Calculated properties

compound; system; functional; remark; result
the aqueous cleavage of the Si-Ge bond of Si(OH)2F-GeH3 (a cluster model of SiGe) by water; 3 further explicit waters, in pure water, associative path; ωB97M-V/SMD//B3LYP-D4; this method missed its lab check; "ΔG of the reactant complex vs. separated reactants (25 °C) 9.2 kJ/mol; G_rel of the 1st TS (Si–O formation with 2-fold H transfer, 25 °C, separated reactants as reference) 64.4 kJ/mol; ΔG(INT1, adduct) at 25 °C relative to separated reactants 52.2 kJ/mol; Gibbs energy of the Si–Ge cleavage transition state (TS2) at 25 °C measured from the reactants at infinite separation 70.9 kJ/mol; ΔG(separated reactants → Int2) at 25 °C, with the bond cleaved and a new substituent on the central atom 43.9 kJ/mol; ΔG(TS3, H transfer) vs. separated reactants at 25 °C 48.7 kJ/mol"
aqueous-phase water attack that cleaves the Si-C bond of a low-k carbon-doped oxide model (the Si(OH)3-CH3 cluster); etchant at 1 mol/L, no additional explicit waters, direct adduct-free path; DLPNO-CCSD(T)/CBS//B3LYP-D4 plus ωB97M-V/SMD solvation; this method missed its lab check; "ΔG of the reactant complex vs. separated reactants (25 °C) 9.7 kJ/mol; Gibbs free energy of the TS relative to separated reactants, Si-O formation with Si-C cleavage and H transfer, at 25 °C 219.8 kJ/mol; ΔG of the product complex vs. separated reactants (25 °C) -77.3 kJ/mol"
aqueous cleavage of the Si-O bond of Si-OH at a bridgehead of the cage Si(OSiH2O)3SiH (a cluster model of SiO2) by water (helped by H3PO4); associative pathway, 3 additional explicit waters, etchant concentration 1 mol/L; PBE0-D3(BJ)/SMD//B3LYP-D4; this method missed its lab check; "ΔG of the reactant complex vs. separated reactants (25 °C) 11.1 kJ/mol; Gibbs free energy change at 25 °C from the separated reactants to transition state 1 (Si-O bond-forming step) 70.4 kJ/mol; Gibbs free energy of the intermediate (adduct) relative to the separated reactants at 25 °C 59.7 kJ/mol; free energy at 25 °C of the transition state TS2 for Si–O cleavage with 2-fold H transfer relative to the reactants at infinite separation 73.0 kJ/mol; ΔG of the product complex vs. separated reactants (25 °C) 24.3 kJ/mol"
aqueous cleavage of the Si-O bond of Si(OH)3-OPO(OH)2 (a cluster model of phosphosilicate glass) by HF2⁻ with NH4⁺; associative route in 1 M pre-associated etchant with 3 extra explicit solvent waters; r2SCAN-D4/SMD//B3LYP-D4; this method missed its lab check; "ΔG of the reactant complex vs. separated reactants (25 °C) -36.0 kJ/mol; G_rel of the 1st TS (Si–F formation with 2-fold H transfer, 25 °C, separated reactants as reference) -3.3 kJ/mol; Gibbs free energy of the intermediate (adduct) relative to the separated reactants at 25 °C -39.2 kJ/mol; G_rel of transition state 2 (H transfer and Si–O bond rupture, 25 °C, zero at the isolated reactants) -29.2 kJ/mol; ΔG of the product complex vs. separated reactants (25 °C) -52.6 kJ/mol"